DFT results

FeSc3O6 (C2) by r2SCAN+U => ρ_calc 4.13 g/cm³, E_compound − E_competing phases 22 meV atom⁻¹
CaFeC2 (Amm2) by DFT-r2SCAN => ρ_calc 3.79 g/cm³, E_compound − E_competing phases 111 meV atom⁻¹, E_coh 5.56 eV atom⁻¹